First-principles data

Crystal & System & Theory & Remark & Binding energy against the free atom (positive if bound) [eV] \\
\hline
single indium atom on the (0001) face of cobalt & adsorbed without reacting with the surface & RPBE & the same calculation in r2SCAN+rVV10 missed its lab check & 2.41 \\
single Ir adatom on Si(100)-(2×1), with one OH and one H on each dimer, and every OH on the same side of the row & surface reactions not excluded & r2SCAN+rVV10 & this method missed its lab check; an atom lies within the surface; it reacts with the surface, and a lower structure may well be missing & 6.16 \\
single Mn atom adsorbed on clean TiN(111) with Ti as the outermost layer & adsorbed without reacting with the surface & RPBE & the same calculation in r2SCAN+rVV10 missed its lab check; the program warned about an electronic state; the slab's magnetism may be an artefact & 2.72 \\
a single Rh adatom on monolayer WS2 & unreacted with the surface & HSE06+D3(BJ)//r2SCAN+rVV10 & the same calculation in r2SCAN+rVV10 missed its lab check & 2.47 \\
isolated W atom on a single MoS2 layer & adsorbed without reacting with the surface & r2SCAN+rVV10 & this method missed its lab check; rests on an intact structure that is metastable against reacting with the surface & 1.92 \\
single Pt adatom on Ru(0001), with a quarter layer of O in hcp hollows (2×2) & adsorbed without reacting with the surface & DFT-PBEsol & the same calculation in r2SCAN+rVV10 missed its lab check; the program warned about an electronic state & 5.14 \\
single Cu atom adsorbed on the bare Ta-terminated θ-TaN(0001) surface & adsorbed without reacting with the surface & DFT-PBEsol & the same calculation in r2SCAN+rVV10 missed its lab check & 4.09 \\
single palladium atom on the (100) face of copper & adsorbed without reacting with the surface & DFT-PBEsol & the same calculation in r2SCAN+rVV10 missed its lab check & 3.92 \\
a single Pt adatom on bare GaAs(110) & including any reaction with the surface & HSE06+D3(BJ)//r2SCAN+rVV10 & the same calculation in r2SCAN+rVV10 missed its lab check; it reacts with the surface, and a lower structure may well be missing & 4.84 \\
single W_ad on clean Al2O3(0001) (α phase) & adsorbed without reacting with the surface & r2SCAN+rVV10 & this method missed its lab check & 2.24 \\
a single Cu adatom on α-cristobalite SiO2(101) with 2.4 OSiMe3 and 2.4 OH per nm² & unreacted with the surface & r2SCAN+rVV10 & this method missed its lab check; an atom lies within the surface & 0.72 \\
single Cu adatom on Si0.5Ge0.5(100)-(2×1), with one H on each dimer atom & adsorbed without reacting with the surface & r2SCAN+rVV10 & this method missed its lab check; an atom lies within the surface & 2.14 \\